{"formula": "wurtzite AlN", "sg": "P63mc", "case": "Mg on Al's site, charge 0, spin 1/2, about C3v symmetry, nucleus: N with 3 Al at 1.84 to 1.88 Å and 1 Mg at 1.99 Å, 3.33 Å from the atom with the most spin, mean of 3 alike", "xc": "HSE06 hybrid DFT", "¹⁴N Fermi contact hyperfine constant [MHz]": 1.42, "¹⁴N dipolar HFCC A_dip (A∥ = A_iso + 2A_dip) [MHz]": 2.09, "Voronoi spin population of the atom [electrons]": 0.038, "s contribution to the site's PAW-sphere spin magnetisation [electrons]": 0.001, "integrated p spin density inside the atomic PAW sphere [electrons]": 0.028}
{"formula": "free-standing (001) slab of polar orthorhombic (Pca21) HfO2 with 6 cation layers", "case": "polar axis [001], 1×2 slab with 2 OH⁻ added to the positively poled face and 2 H⁺ to the negatively poled face, 1 Hf replaced by Mg and 1 O removed per 52 Å² cell, Mg in the outermost cation layer of the negatively poled face", "xc": "one-shot HSE06 on r2SCAN+rVV10 orbitals and geometries", "remark": "not checked against measurements", "solution energy (taking up rock-salt MgO and giving off monoclinic HfO2) [eV per Mg]": -0.280}